[r²SCAN+rVV10] MgTiTe in P3: volume = 27.7 Å³ per atom